DFT results

| compound | symmetry | functional | computed E_g [eV] |
|---|---|---|---|
| Al₂SiS | I-42d | DD-RSH-CAM | 1.75 |
| La4Ga2O | I4/mmm | DFT (LDA) | 0.00 |
| BaAlSiF | P4/nmm | DFT-PBEsol | 0.00 |
| HfPdCoSi₂ | I-4m2 | LAK | 0.00 |
| HfZrN₂O | I4mm | hybrid DFT (HSE06) | 2.62 |
| In₂Sb₂SeSTe₄ | P2/m | r2SCAN+D3(BJ) | 0.00 |
| CdCuVO₄ | Cm | DFT (LDA) | 0.00 |
| In₂GaBP₄ | Pmm2 | Hartree-Fock | 7.14 |
| Al₄Si₄AsP₃ | Cm | GW (G0W0@r2SCAN) | 1.74 |
| KRbZrClI₃Br₂ | P1 | DFT (r2SCAN) | 2.38 |
| PbGeO₄ | P-42₁m | HLE17 | 0.00 |
| K₂AcScSe₄ | P2/m | EV93 | 2.01 |